Simulation summary

Crystal & Space group & Case & Functional & Remark & Result & experimental value \\
\hline
tetragonal Cr$_{2}$B(321) slab & - & without spin polarization & r2SCAN meta-GGA & - & surface energy γ 3.90 J/m2 & - \\
YbNi$_{3}$ & R$\bar{3}$m & - & r2SCAN meta-GGA & the magnetic order is undecided & largest atom-resolved magnetic moment 0.46 μ_B; net magnetization 0.28 T; modulus of the electron spin polarization P(E$_{F}$) 73 %; FM stabilisation energy against the most favourable competing order -2 meV per magnetic atom & saturation moment per atom = 0.5 μB \\
Ni$_{4}$AlPSe$_{4}$ & P$\bar{3}$m1 & - & r2SCAN+rVV10 & - & formation enthalpy -0.54 eV atom⁻¹ & - \\
AlSnTe & R$\bar{3}$m & - & r2SCAN meta-GGA & without spin-orbit coupling & calculated energy gap 0.16 eV & - \\
Rh2IrSn & Pmmn & - & r2SCAN meta-GGA & - & compression modulus 242 GPa & - \\
CrThS3 & Pnma & - & r2SCAN meta-GGA & - & largest atom-resolved magnetic moment 3.26 μ_B; net magnetization 0.00 T; FM stabilisation energy against the most favourable competing order -10 meV per magnetic atom & - \\
CsAgFeCrV$_{2}$O$_{9}$ & P2$_{1}$/m & - & r2SCAN meta-GGA & - & largest atom-resolved magnetic moment 3.81 μ_B; net magnetization 0.00 T; FM stabilisation energy against the most favourable competing order -25 meV per magnetic atom & - \\
Na$_{4}$CdO$_{3}$(10$\bar{1}$) slab & Cc & - & r2SCAN+rVV10 & - & surface energy γ 0.65 J/m2 & - \\
Mo$_{2}$Mn$_{3}$Si & P6$_{3}$/mmc & - & r2SCAN+rVV10 & - & formation enthalpy -0.18 eV atom⁻¹ & - \\
Ti5Si2O & P21/m & - & r2SCAN meta-GGA & - & volume 13.9 Å³ per atom & - \\
NbMnSi(11$\bar{2}$1) slab & P$\bar{6}$2m & - & r2SCAN meta-GGA & - & surface energy γ 2.23 J/m2 & - \\
Ta$_{5}$CN$_{4}$ & P$\bar{6}$m2 & - & r2SCAN meta-GGA & - & formation enthalpy -1.14 eV atom⁻¹ & - \\